AM05 gives tetragonal InScLa (P4/nmm) a density of states within about 0.2 eV of the Fermi level of 1.578 states/eV per atom.
vdW-DF3-opt1 gives HfZr2S4Se2 (Cm) an energy of mixing from Hf3S4Se2 and Zr3S4Se2 in the P31m structure of 0.398 meV/atom.